Calculated properties

NaPt3H4 (Pm-3n) | r2SCAN meta-GGA | magnetic moment: 0.00 μ_B/atom
Mn2LiHF4 (I4_1/amd) | r2SCAN+U | magnetic moment: 0.00 μ_B/atom
K2LiLuF6 (Fm-3m) | r2SCAN0 | magnetic moment: 0.00 μ_B/atom
Li4Ge7O16 (R-3m) | r2SCAN meta-GGA | mean atomic volume: 10.0 Å^3/atom